Computed values

| formula | symmetry | case | theory | remark | result |
|---|---|---|---|---|---|
| Hg1 Se6 Sn5 | C2/m, monoclinic | neutral Sn vacancy (site 1 of 3), 36-atom host supercell | DFT (LDA) | - | average DOS within approximately ±0.4 eV of the Fermi level 0.340 states/eV per atom |
| Ca2 Mg1 O3 | P-3m1, trigonal | As dopant on an O site (next to 3 Ca and 3 Mg), 1/12 substitution | DFT-HSE06 | - | calculated widest gap in the density of states around E_F 2.411 eV; calculated highest occupied to lowest unoccupied eigenvalue gap 0.884 eV; total magnetic moment per cell 1 μ_B; largest on-site spin moment 0.393 μ_B |
| Hf2 Mg3 | R-3m, rhombohedral | - | PET-MAD-S 1.6 (machine-learned potential) | - | wavenumber of the lowest-lying optical phonon at the Brillouin zone centre (negative if imaginary) 52.16 1/cm |
| scheelite ScVO4 | - | neutral vanadium vacancy, 24-atom host supercell | DFT-r2SCAN | - | total magnetic moment per cell 5 μ_B; largest on-site spin moment 0.989 μ_B |
| Ni1 V1 | P4/mmm, tetragonal | (110) slab, film 10.6 angstroms in thickness | DFT-HSE06 | - | calculated band gap 0.00 eV |
| Mg1 Ni2 Si2 | I4/mmm, tetragonal | (100) slab, film 11.4 angstroms in thickness | DFT-r2SCAN | - | average nearest-neighbour interatomic distance 2.355 Å; film thickness t from the outermost nuclear positions 9.908 Å; separation of the closest pair of atoms 2.213 Å |
| O4 Pb3 | Pbam, orthorhombic | Ir dopant on a Pb site (site 1 of 2), 1/12 substitution | DFT-r2SCAN | - | a-axis length 6.903 Å; b-axis lattice constant 9.823 Å; c-axis lattice parameter 3.407 Å; mean dopant-site bond length (CN = 6) 2.010 Å; per-atom volume change ΔV/V_0 -3.185 % |
| Al1 Pt3 | P4/mbm, tetragonal | Nb dopant on a Pt site (site 3 of 3), 1/24 substitution | DFT-r2SCAN | doubtful: the cells may differ in a second way, such as a distortion that only some of them made, so their differences needn't come from the stated change | mean dopant-site bond length (CN = 12) 2.800 Å |
| Al6 Fe5 Mn1 | Cmmm, orthorhombic | Zn dopant on an Al site (next to 6 Al, 6 Fe and 2 Mn), 1/18 substitution | DFT-PBEsol | - | average DOS within approximately ±0.4 eV of the Fermi level 1.042 states/eV per atom; spin polarization P close to the Fermi level -50.70 %; total magnetic moment per cell 15.82 μ_B; largest on-site spin moment 2.397 μ_B |
| Ba4 Ge4 Si3 Sn1 | P1, triclinic | - | DFT-r2SCAN | - | density 5.137 g/cm³; average nearest-neighbour interatomic distance 2.783 Å; a-axis length 5.430 Å; b-axis lattice constant 7.323 Å; c-axis lattice parameter 8.477 Å; mean nearest-neighbour (NN) distance of silicon for a coordination number of 3 2.548 Å |
| Cd1 Mg1 S1 Se1 | Cm, monoclinic | (010) slab, film 6.3 angstroms in thickness | DFT-HSE06 | - | calculated band gap 3.27 eV |
| Ca1 Cu1 Te3 Y1 | P2_1/m, monoclinic | (010) slab, film 8.4 angstroms in thickness | r2SCAN+rVV10+SOC | - | E_vac − E_VBM 4.93 eV |
| Nb2 O8 Ti1 Zn1 | P2, monoclinic | neutral Ti antisite on the Nb site (4-fold site), relative to the pure elements, supercell of 24 atoms | MACE-MPA-0+D3(BJ) (machine-learned potential) | doubtful: the cell's symmetry or starting geometry may have kept it from a lower structure | ΔE_f 0.26 eV |
| Ge1 Sc2 Se1 | R-3m, rhombohedral | - | HSEsol | - | average DOS within approximately ±0.4 eV of the Fermi level 0.148 states/eV per atom |
| Fe2 Rh1 Zr3 | P4/mmm, tetragonal | (110) slab, film 9.0 angstroms in thickness | DFT-HSE06 | doubtful | WF 3.99 eV |
| ordered Rb0.5K0.5N2 | C2/m, monoclinic | (010) slab, film 8.9 angstroms in thickness | DFT-HSE06 | doubtful: it includes the strain energy of another functional's geometry | surface formation energy 0.23 J m-2 |